Calculated properties

crystal & symmetry & system & method & remark & surface energy σ [J m⁻²] \\
\hline
RuRh(0 0 1) surface & C2/m, monoclinic & film 9.2 angstroms in thickness & PBE & - & 2.54 \\
Heusler Co2MnSi(1 1 0) surface & - & film 5.8 angstroms in thickness & MACE-MPA-0 (machine-learned potential) & - & 1.94 \\
zinc-blende GaN(1 1 0) surface & - & film 4.8 angstroms in thickness & PBEsol & - & 2.02 \\
Co2Pd(11-20) surface & P-3m1, trigonal & film 3.8 angstroms in thickness & PBEsol & doubtful: it includes the strain energy of another functional's geometry & 2.30 \\